Compound; Symmetry; Method; net magnetization [Bohr magnetons per atom]
SrPtS₃; Pnma; DFT (r2SCAN); 0.00